Computed values

| formula | space group | functional | E_form [eV/atom] |
|---|---|---|---|
| BaAu5 | F-43m, cubic | DFT (LDA) | -0.3 |
| Zr3VIn2C2 | P3m1, trigonal | DFT-PBEsol | -0.6 |